crystal, symmetry, case, theory, remark, result
amorphous In-Ga-Zn-O (In:Ga:Zn = 1:1:2), -, "Zn atom (bonded to 4 O; 3.57 Å from the defect) at interstitial H (charge -1; as a hydroxyl; nearest metals Zn at 2.4 Å, Zn at 2.5 Å, In at 2.7 Å, Zn at 2.8 Å and Zn at 3.3 Å)", HSE06 on r²SCAN geometries, "such values missed their lab check; a learned potential made the glass; metals trap two of the electrons, and in HSE06 such forms are almost never as stable as charge +1; includes a lasting rearrangement of the glass", quadrupole coupling C_Q of ⁶⁷Zn 18.2 MHz
O_i in a-In-Zn-O (In:Zn = 1:2), -, "where at net charge 0 the defect is a peroxide dumbbell, its two O ends bound to Zn at 2.04/2.05/2.11 Å and 2.01/2.02 Å respectively", hybrid DFT (HSE06), "a learned potential made the glass; not checked against measurements, and a related check on crystals missed; the RPA puts such levels lower in energy; one site in one model", transition level below conduction band (0/-2) 0.23 eV
ZnInGaO4, R3m, Cd on In's site, hybrid DFT (HSE06), may be too shallow; the host's gap may be too narrow; not checked against measurements, transition level above valence band (+1/0) 0.34 eV; transition level below conduction band (+1/0) 2.70 eV; transition level above valence band (0/-1) 0.66 eV; transition level below conduction band (0/-1) 2.38 eV
splitting of AsS(g) into atomic arsenic and atomic sulfur, -, -, B2GP-PLYP-D3(BJ)//ωB97X-D3(BJ), not checked against measurements, bond dissociation energy at 0 K 3.92 eV
solid Co(C6H12N3S2)3 (C6H12N3S2 has SMILES CN(C)C(=S)N=C([S-])N(C)C), -, "molecular crystal, space group Pca21, 4 formula units per primitive cell", rev-vdW-DF2, this method missed its lab check on differences between like compounds, change in zero-point energy on sublimation -8.0 kJ/mol
substrate-free 1L 1T-SnSe2 containing an intralayer Sn interstitial, -, -, rev-vdW-DF2, depends on the cell's size; a carrier spreads over the cell; the same atoms are lower as another defect; not checked against measurements, binding energy of the free neutral atom to the sheet (positive if bound) 2.96 eV
"o-HfO2 (Pca2₁, polar)", -, "epitaxial constraint: polar phase (001), biaxial strain 0%, orientation chosen by lowest energy for this phase", HSE06 on r²SCAN+rVV10 geometries, not checked against measurements, energy relative to the polar Pca21 film 0.0 meV per formula unit
NH2(a) → NH(a) + H(a) on the Rh(211) facet, -, -, rev-vdW-DF2, not checked against measurements, reaction energy (each species adsorbed separately) 0.19 eV
ZrSi, Cmcm, antisite Si on the Zr sublattice, PBEsol + dilute-defect thermodynamics, not checked against measurements, effective (Arrhenius) formation energy at 300 °C (stoichiometric crystal) 2.97 eV; effective (Arrhenius) formation energy at 300 °C (0.2 at.% excess Si) 0.00 eV; effective (Arrhenius) formation energy at 300 °C (0.2 at.% excess Zr) 7.84 eV
α-quartz SiO2, P3221, "C on O's site next to interstitial H, in its lowest form at each charge", hybrid DFT (HSE06), the supercell may bias an open shell's anisotropy; it may have changed its form; not checked against measurements, transition level above the valence band top at +2% biaxial strain in the (001) plane (+1/0) 1.486 eV
amorphous In-Ga-Zn oxide (In:Ga:Zn = 1:1:4), -, "O atom (bonded to 2 Ga and 2 Zn; 3.95 Å from the defect) at interstitial H (charge -1; as a hydroxyl; nearest metals Ga at 2.5 Å, Zn at 2.6 Å, Zn at 2.6 Å, In at 2.6 Å and Zn at 2.7 Å)", DFT (r2SCAN), "such values missed their lab check; a learned potential made the glass; it may ionize in a larger cell; metals trap two of the electrons, and in HSE06 such forms are almost never as stable as charge +1", quadrupole coupling C_Q of ¹⁷O 2.85 MHz; field-gradient asymmetry η 0.89
Mo(NH2)(OH) adsorbate on the mixed molybdenum/nitrogen termination of beta-Mo2N(001), -, -, optB88-vdW//rev-vdW-DF2, the same calculation in rev-vdW-DF2 missed its lab check; the program warned about an electronic state, "formation energy (against Mo(s), NH3(g), H2O(g) and H2(g)) -1.76 eV"